Computed values

Calculations on Rb3AuSeS in R3c (on the lattice of K3AuSeS) with TPSSh yield a calculated minimum direct band gap of 3.328 eV.

Calculations on IrPd2Mo in Cmcm, orthorhombic with HSEsol yield a calculated bandgap energy of 0.00 eV.

With DFT-PBEsol, we obtain for Al2MnS2Se2 in P1, triclinic (remark: doubtful: two programs disagree under PBEsol) a hole effective mass (harmonic mean over directions) of 1.090 m_0.

With PET-OMat-S (machine-learned potential), we obtain for Cu4NbCd in F-43m, cubic an E_form of 0.13 eV/atom.

With HSEsol, we obtain for RhCuTe4 in P2/m (remark: without LO-TO splitting) a highest phonon wavenumber at q = 0 (without LO–TO splitting) of 236 cm⁻¹.

With DFT-HSE06, we obtain for Y4O in Pm-3m, cubic a DOS within ~0.4 eV of EF of 1.054 states/eV per atom, a single-crystal elastic constant C11 of 47.37 GPa, a single-crystal elastic constant C12 of 64.42 GPa, a single-crystal elastic constant C44 of 47.05 GPa and a maximum phonon frequency at Γ (simulation cell) of 232.0 cm⁻¹.

With HSE06+D3, we obtain for SiBr4 in I-42m, tetragonal a calculated bandgap energy of 5.53 eV.

With DFT-r2SCAN, we obtain for CuMgBa2 in R3m, rhombohedral a crystal density of 3.558 g/cm^3, an average nearest-neighbor distance of 3.149 Å, a lattice constant a of 4.754 Å, a lattice parameter c of 25.93 Å and a ⟨d⟩ from the Mg site to its 3 NNs of 2.745 Å.

With DFT-r2SCAN, we obtain for AgZnLa2Ge2 in P-6m2, hexagonal a crystal density of 6.915 g/cm^3, an average nearest-neighbor distance of 2.790 Å, a lattice constant a of 4.409 Å, a lattice parameter c of 8.507 Å and a ⟨d⟩ from the Zn site to its 3 NNs of 2.545 Å.

Calculations on NbNaO3 in P4mm, tetragonal with DFT-HSE06 yield a crystal density of 4.398 g/cm^3, an average nearest-neighbor distance of 2.017 Å, a lattice constant a of 3.900 Å, a lattice parameter c of 4.068 Å and a ⟨d⟩ from the Na site to its 12 NNs of 2.818 Å. In experiments on NbNaO3 (orthorhombic, Pbcm), the density is 4.55 g/cm³.

Calculations on RuO2 in P4_2/mnm, tetragonal with DFT-r2SCAN yield a lattice constant a of 4.480 Å, a lattice parameter c of 3.107 Å, a crystal density of 7.088 g/cm^3, an average nearest-neighbor distance of 1.935 Å and a mean interatomic distance between ruthenium and its 6 nearest neighbouring atoms of 1.967 Å. As measured, it has a = 4.51, c = 3.11 Å (tetragonal) and a density of 7.05 g/cm³.

With PET-OMAD-S (machine-learned potential), we obtain for AuPd in P-6m2 a single-crystal elastic constant C44 of 42.93 GPa, a νH of 0.391, a longitudinal sound velocity vl (polycrystalline) of 3.931 km s⁻¹, a transverse wave speed cT in a polycrystalline solid of 1.663 km s⁻¹ and a θD from the mean sound velocity of 223.3 K.

With DFT (LDA), we obtain for ZnNaRbS2 in C2/c, monoclinic an atomic volume of 23.8 Å3/atom.

With DFT-HSE06, we obtain for AlRhRuNb in I-4m2, tetragonal an atomic volume of 14.5 Å3/atom.

With DFT-HSE06, we obtain for Ga4NP2Sb in Pmm2 (remark: without LO-TO splitting) a highest phonon wavenumber at q = 0 (without LO–TO splitting) of 449 cm⁻¹.

With r2SCANh, we obtain for Na3SbS4 in I-43m, cubic a calculated bandgap energy of 3.17 eV.

Calculations on LuYLi6P4 in C2/m, monoclinic with DFT-HSE06 yield a calculated minimum direct band gap of 0.801 eV and a hole effective mass (harmonic mean over directions) of 0.311 m_0.

With DFT-r2SCAN, we obtain for Cs3LaSc2S6 in Cm a lowest optical-branch frequency at the BZ center (negative for an imaginary mode) of 56.53 cm⁻¹, an average electronic part of the relative permittivity of 4.983 and a long-wavelength index of refraction (isotropic average) of 2.232.

Calculations on Zn2Pb3STe4 in Cm, monoclinic with evGW0@r2SCAN yield a calculated bandgap energy of 1.18 eV.

Calculations on Ga2Ca3As4 in C2/c, monoclinic with PBEsol+D3 yield an atomic volume of 23.3 Å3/atom.

Calculations on AgCd2GaSe3S in Cm with DFT-PBEsol yield a longitudinal sound velocity vl (polycrystalline) of 3.836 km s⁻¹, a transverse wave speed cT in a polycrystalline solid of 1.781 km s⁻¹ and a θD from the mean sound velocity of 203.5 K.

Calculations on wurtzite SiGe in P63mc with DFT-PBEsol yield a calculated minimum direct band gap of 0.402 eV.

With DFT-r2SCAN, we obtain for SbInS3 in R3c, rhombohedral a static dielectric constant ε0 of 21.7.

With DFT-PBEsol, we obtain for TaTlSr2O6 in Fm-3m, cubic an atomic volume of 14.3 Å3/atom.

With DFT-PBEsol, we obtain for KN3 in R-3m, rhombohedral a single-crystal elastic constant C13 of 16.79 GPa, a single-crystal elastic constant C33 of 52.18 GPa, a single-crystal elastic constant C44 of 2.39 GPa, a νH of 0.390, a longitudinal sound velocity vl (polycrystalline) of 3.808 km s⁻¹ and a transverse wave speed cT in a polycrystalline solid of 1.619 km s⁻¹.

With PET-OMAD-S (machine-learned potential), we obtain for Ga2In5Sb7 in I-4m2, tetragonal a single-crystal elastic constant C44 of 29.02 GPa, a νH of 0.288, a Vickers hardness (empirical model) of 3.207 GPa, a longitudinal sound velocity vl (polycrystalline) of 3.549 km s⁻¹, a transverse wave speed cT in a polycrystalline solid of 1.937 km s⁻¹ and a θD from the mean sound velocity of 200.9 K.

Calculations on C2H6Zn in P21/c (at 1 GPa) with HSE06+D3 yield a calculated minimum direct band gap of 5.713 eV.

With PET-OMat-S (machine-learned potential), we obtain for Ga2Li2Se3Te in C2, monoclinic an E_form of -0.84 eV/atom.

With DFT (LDA), we obtain for PtSr2P in Amm2, orthorhombic an atomic volume of 24.9 Å3/atom.

With r2SCAN+rVV10, we obtain for AlIn3Zn2O8 in R-3m, rhombohedral an E_form of -2.04 eV/atom.

Calculations on Ga2AlCo9 in Immm, orthorhombic with DFT-PBEsol yield a mean interatomic distance between gallium and its 8 nearest neighbouring atoms of 2.425 Å.

With DFT-r2SCAN, we obtain for SrAs2Sc2O7 in R32 an atomic volume of 17.9 Å3/atom.